First-principles data

formula; symmetry; system; theory; surface energy [J m-2]
PtRuP₈F₂₄; Cmm2; (010) face; r2SCAN+rVV10; 0.10
Ba₂AlNbO₆ (barium aluminum niobium oxide); P6₃/mmc; (112̄4) face; r²SCAN; 1.26
Nd2Ni2S; R-3m; (01-18) surface; r²SCAN; 1.15
Cu2Sc2O5; Pna21; (001) surface; r2SCAN+U+rVV10; 1.55
La-In compound LaIn₂; Imma; (001) face; r²SCAN; 0.83
CaZnPbAs2; R3m; (0001) surface; r2SCAN+rVV10; 0.28
SrSnTe2; P-3m1; (01-14) surface; r²SCAN; 0.25
PbB₂O₄; R3c; (112̄0) face; r²SCAN; 0.50